First-principles data

| compound | symmetry | theory | computed band gap Eg [eV] |
|---|---|---|---|
| CdHfF6 | R-3, No. 148 | DFT-PBEsol | 5.80 |